Computed values

Calculations on AgCd2GaTe4 in I-42m, No. 121 with PET-OMAD-S (machine-learned potential) yield a heat of formation of -0.29 eV per atom.
Calculations on ordered K0.5Na0.5AlSi in P4mm, No. 99 with mBEEF yield a heat of formation of -0.14 eV per atom.